{"compound": "m-HfO₂", "system": "Mgᵢ, charge state +2, free-carrier scattering neglected, directionally averaged", "method": "HSE06 (partly with r²SCAN force constants) + T-matrix and Boltzmann transport", "remark": "the same calculation in r2SCAN missed its lab check on dopants that give free carriers; the defect's scattering is probably a little low; the host's anharmonic force constants fit less well than usual", "κ_L at room temperature with 1 × 10¹⁷ defects/cm³ [W/(m·K)]": 13.1, "lattice thermal conductivity κ_L (300 K, 1e18 defects/cm³) [W/(m·K)]": 13.0, "k_L (300 K, defect conc. 1e19 cm⁻³) [W/(m·K)]": 12.7, "lattice thermal conductivity κ_L (300 K, 1e20 defects/cm³) [W/(m·K)]": 10.7, "lattice thermal conductivity κ_L (300 K, 1e21 defects/cm³) [W/(m·K)]": 6.06}
{"compound": "BN", "space_group": "F-43m", "system": "interstitial Mg, neutral", "method": "HSE06 (partly with r²SCAN force constants) + T-matrix and Boltzmann transport", "remark": "the same calculation in r2SCAN missed its lab check; from a small supercell, whose images affect the defect strongly", "κ_L at room temperature with 1 × 10¹⁷ defects/cm³ [W/(m·K)]": 900, "lattice thermal conductivity κ_L (300 K, 1e18 defects/cm³) [W/(m·K)]": 860, "k_L (300 K, defect conc. 1e19 cm⁻³) [W/(m·K)]": 637, "lattice thermal conductivity κ_L (300 K, 1e20 defects/cm³) [W/(m·K)]": 273}
{"compound": "cubic InAs", "space_group": "F4̄3m, No. 216", "system": "Pb_In, +1 charge state, 1 × 10²⁰ defects per cm³, excluding phonon scattering by free carriers", "method": "HSE06 (partly with r²SCAN force constants) + T-matrix and Boltzmann transport", "remark": "the same calculation in r2SCAN missed its lab check on dopants that give free carriers", "lattice thermal conductivity at room temperature with defect scattering from the mass difference only [W/(m·K)]": 18.7}
{"compound": "ZnTe", "space_group": "F4̄3m, No. 216", "system": "As_Te, -1 charge state, 1 × 10²⁰ defects per cm³, excluding phonon scattering by free carriers", "method": "HSE06 (partly with r²SCAN force constants) + T-matrix and Boltzmann transport", "remark": "the same calculation in r2SCAN missed its lab check on dopants that give free carriers; the defect's scattering is probably a little low", "κ_lat at room temperature with boundary scattering (L = 20 nm) [W/(m·K)]": 2.73, "κ_lat at room temperature with boundary scattering (L = 100 nm) [W/(m·K)]": 5.73, "κ_lat at room temperature with boundary scattering (L = 1000 nm) [W/(m·K)]": 11.3}
{"compound": "wurtzite AlN", "space_group": "P6₃mc, No. 186", "system": "Tiᵢ, charge state +2, 2 unpaired electrons, free-carrier scattering neglected, defect concentration 1 × 10²⁰ cm⁻³, directionally averaged", "method": "r²SCAN + T-matrix and Boltzmann transport", "remark": "this method missed its lab check on dopants that give free carriers; the defect's scattering is probably a little low; leaves out scattering by the defect's spin or reorientation", "lattice thermal conductivity at room temperature with defect scattering from force-constant changes only (defect mass neglected) [W/(m·K)]": 180}
{"compound": "wurtzite ZnO", "space_group": "P63mc", "system": "B on O's site, charge +3, B relaxed off the site, like an interstitial beside a vacancy, no free-carrier scattering, 1e20 defects/cm³, averaged over directions", "method": "HSE06 (partly with r²SCAN force constants) + T-matrix and Boltzmann transport", "remark": "the same calculation in r2SCAN missed its lab check on dopants that give free carriers; the defect's scattering is probably a little low; from a small supercell, whose images affect the defect strongly; the force constants are rough", "κ_lat at room temperature with the defect modeled as a pure force-constant perturbation [W/(m·K)]": 20.1}
{"compound": "alpha-Ga₂O₃", "space_group": "R3̄c, No. 167", "system": "Alᵢ, charge state +3, free-carrier scattering neglected, directionally averaged", "method": "r²SCAN + T-matrix and Boltzmann transport", "remark": "this method missed its lab check on dopants that give free carriers; the defect's scattering is probably a little low", "κ_L at room temperature with 1 × 10¹⁷ defects/cm³ [W/(m·K)]": 16.3, "lattice thermal conductivity κ_L (300 K, 1e18 defects/cm³) [W/(m·K)]": 16.3, "k_L (300 K, defect conc. 1e19 cm⁻³) [W/(m·K)]": 15.6, "lattice thermal conductivity κ_L (300 K, 1e20 defects/cm³) [W/(m·K)]": 12.1, "lattice thermal conductivity κ_L (300 K, 1e21 defects/cm³) [W/(m·K)]": 6.37}
{"compound": "ZnInGaO₄", "space_group": "R3m, No. 160", "system": "Ag_In, ordered structure, neutral defect, 2 unpaired electrons, defect concentration 1 × 10²⁰ cm⁻³, directionally averaged", "method": "HSE06 (partly with r²SCAN force constants) + T-matrix and Boltzmann transport", "remark": "the same calculation in r2SCAN missed its lab check; leaves out scattering by the defect's spin or reorientation; the change in the bonds probably reaches beyond the atoms calculated; the real, disordered material conducts heat much less well", "κ_lat at room temperature with boundary scattering (L = 20 nm) [W/(m·K)]": 5.67, "κ_lat at room temperature with boundary scattering (L = 100 nm) [W/(m·K)]": 10.1, "κ_lat at room temperature with boundary scattering (L = 1000 nm) [W/(m·K)]": 16.8}
{"compound": "3C-SiC", "space_group": "F4̄3m, No. 216", "system": "Cl_C, defect charge +2, spin moment 1 μ_B, 1×10²⁰ defects per cm³, phonon-electron scattering not included", "method": "HSE06 (partly with r²SCAN force constants) + T-matrix and Boltzmann transport", "remark": "the same calculation in r2SCAN missed its lab check on dopants that give free carriers; leaves out scattering by the defect's spin or reorientation; may not be converged in the phonon mesh; from a small supercell, whose images affect the defect strongly", "lattice thermal conductivity at room temperature with defect scattering from the mass difference only [W/(m·K)]": 388}
{"compound": "C", "space_group": "Fd3̄m, No. 227", "system": "Y_C, defect charge +1, carrier-phonon scattering not included", "method": "r²SCAN + T-matrix and Boltzmann transport", "remark": "this method missed its lab check on dopants that give free carriers; rough, as it's largely extrapolated to long waves; rough, as its electronic state depends on the k-points; rough, as a distortion around the defect is nearly unstable; its structure depends on the supercell's size", "lattice thermal conductivity κ_L (300 K, 1e21 defects/cm³) [W/(m·K)]": 73.1}
{"compound": "wurtzite GaN", "system": "Nb_Ga, 1×10²⁰ defects per cm³ in the +1 charge state, 1 unpaired spin each, without phonon-carrier scattering, isotropic average", "method": "HSE06 (partly with r²SCAN force constants) + T-matrix and Boltzmann transport", "remark": "the same calculation in r2SCAN missed its lab check on dopants that give free carriers; leaves out scattering by the defect's spin or reorientation; from a small supercell, whose images affect the defect strongly", "lattice thermal conductivity at room temperature with defect scattering from the mass difference only [W/(m·K)]": 207}
{"compound": "cassiterite (SnO₂)", "system": "Se_O, charge state 0, optimized geometry with off-center Se, 1E20 defects/cc, directional average", "method": "PBEsol (partly with r²SCAN force constants) + T-matrix and Boltzmann transport", "remark": "the same calculation in r2SCAN missed its lab check", "lattice thermal conductivity at room temperature with defect scattering from the mass difference only [W/(m·K)]": 34.6, "κ_lat at room temperature with the defect modeled as a pure force-constant perturbation [W/(m·K)]": 27.4}
{"compound": "periclase (MgO)", "system": "Pd_Mg, +2 charge state, 1 × 10²⁰ defects per cm³, excluding phonon scattering by free carriers", "method": "r²SCAN + T-matrix and Boltzmann transport", "remark": "this method missed its lab check on dopants that give free carriers", "lattice thermal conductivity at room temperature with defect scattering from the mass difference only [W/(m·K)]": 44.0}
{"compound": "baddeleyite (ZrO₂)", "system": "C_O, 1×10²⁰ defects per cm³ of charge -2 on 3-coordinated O sites, excluding scattering by free carriers, axes a, b, c in order of increasing length", "method": "HSE06 (partly with r²SCAN force constants) + T-matrix and Boltzmann transport", "remark": "the same calculation in r2SCAN missed its lab check on dopants that give free carriers; the defect's scattering is probably a little low; the host's anharmonic force constants fit less well than usual", "κ_ph (∥ a, 300 K) [W/(m·K)]": 9.27, "lattice thermal conductivity along the b axis at room temperature [W/(m·K)]": 10.1, "phonon thermal conductivity normal to the (001) plane at room temperature [W/(m·K)]": 8.06}
{"compound": "cubic AlSb", "system": "C_Al, -1 charge state, 1 × 10²⁰ defects per cm³, excluding phonon scattering by free carriers", "method": "PBEsol (partly with r²SCAN force constants) + T-matrix and Boltzmann transport", "remark": "the same calculation in r2SCAN missed its lab check on dopants that give free carriers; the defect's scattering is probably a little low; from a small supercell, whose images affect the defect strongly", "κ_lat at room temperature with the defect modeled as a pure force-constant perturbation [W/(m·K)]": 26.1}
{"compound": "Si-I", "system": "Taᵢ, defect charge +2, spin moment 3 μ_B, phonon-electron scattering not included", "method": "PBEsol (partly with r²SCAN force constants) + T-matrix and Boltzmann transport", "remark": "the same calculation in r2SCAN missed its lab check on dopants that give free carriers; leaves out scattering by the defect's spin or reorientation", "κ_L at room temperature with 1 × 10¹⁷ defects/cm³ [W/(m·K)]": 130, "lattice thermal conductivity κ_L (300 K, 1e18 defects/cm³) [W/(m·K)]": 123, "k_L (300 K, defect conc. 1e19 cm⁻³) [W/(m·K)]": 91.4, "lattice thermal conductivity κ_L (300 K, 1e20 defects/cm³) [W/(m·K)]": 41.0}
{"compound": "wurtzite BeO", "space_group": "P6₃mc, No. 186", "system": "Asᵢ, charge state +3, free-carrier scattering neglected, directionally averaged", "method": "PBEsol (partly with r²SCAN force constants) + T-matrix and Boltzmann transport", "remark": "the same calculation in r2SCAN missed its lab check on dopants that give free carriers; the defect's scattering is probably a little low", "κ_L at room temperature with 1 × 10¹⁷ defects/cm³ [W/(m·K)]": 369, "lattice thermal conductivity κ_L (300 K, 1e18 defects/cm³) [W/(m·K)]": 355, "k_L (300 K, defect conc. 1e19 cm⁻³) [W/(m·K)]": 266, "lattice thermal conductivity κ_L (300 K, 1e20 defects/cm³) [W/(m·K)]": 96.9, "lattice thermal conductivity κ_L (300 K, 1e21 defects/cm³) [W/(m·K)]": 25.2}
{"compound": "corundum (Al₂O₃)", "system": "C_Al, -1 charge state, 1 × 10²⁰ defects per cm³, excluding phonon scattering by free carriers", "method": "HSE06 (partly with r²SCAN force constants) + T-matrix and Boltzmann transport", "remark": "the same calculation in r2SCAN missed its lab check on dopants that give free carriers; the defect's scattering is probably a little low", "in-plane (⊥ c) lattice thermal conductivity at room temperature [W/(m·K)]": 27.9, "lattice contribution to the thermal conductivity in the c direction at room temperature [W/(m·K)]": 29.0}
{"compound": "cubic In₂O₃", "system": "Pᵢ, +5 charge state, 1 × 10²⁰ defects per cm³, excluding phonon scattering by free carriers", "method": "HSE06 (partly with r²SCAN force constants) + T-matrix and Boltzmann transport", "remark": "the same calculation in r2SCAN missed its lab check on dopants that give free carriers; the defect's scattering is probably a little low; rough, as an atom is too loosely held to be harmonic", "κ_lat at room temperature with boundary scattering (L = 20 nm) [W/(m·K)]": 2.54, "κ_lat at room temperature with boundary scattering (L = 100 nm) [W/(m·K)]": 3.12, "κ_lat at room temperature with boundary scattering (L = 1000 nm) [W/(m·K)]": 4.01}
{"compound": "zincblende GaSb", "system": "Co_Ga, defect conc. 1E20/cm3, q = -1, 3 unpaired e⁻, excl. free-carrier scattering", "method": "PBEsol (partly with r²SCAN force constants) + T-matrix and Boltzmann transport", "remark": "the same calculation in r2SCAN missed its lab check on dopants that give free carriers; leaves out scattering by the defect's spin or reorientation; the host's gap nearly or wholly closes in this functional", "lattice thermal conductivity at room temperature with defect scattering from the mass difference only [W/(m·K)]": 29.7}
{"compound": "diamond-cubic Ge", "system": "S_Ge, defect charge +2, carrier-phonon scattering not included", "method": "r²SCAN + T-matrix and Boltzmann transport", "remark": "this method missed its lab check on dopants that give free carriers", "κ_L at room temperature with 1 × 10¹⁷ defects/cm³ [W/(m·K)]": 60.4, "lattice thermal conductivity κ_L (300 K, 1e18 defects/cm³) [W/(m·K)]": 60.1, "k_L (300 K, defect conc. 1e19 cm⁻³) [W/(m·K)]": 58.1, "lattice thermal conductivity κ_L (300 K, 1e20 defects/cm³) [W/(m·K)]": 45.7, "lattice thermal conductivity κ_L (300 K, 1e21 defects/cm³) [W/(m·K)]": 21.8}
{"compound": "β-Si₃N₄", "system": "Al_Si, charge state q = 0, spin S = 1/2, defect density 1×10²⁰ cm⁻³", "method": "r²SCAN + T-matrix and Boltzmann transport", "remark": "this method missed its lab check; leaves out scattering by the defect's spin or reorientation; this method makes the pure crystal's conductivity far too high; sensitive to a small gap between the defect's levels", "in-plane (⊥ c) lattice thermal conductivity at room temperature [W/(m·K)]": 92.7, "lattice contribution to the thermal conductivity in the c direction at room temperature [W/(m·K)]": 187}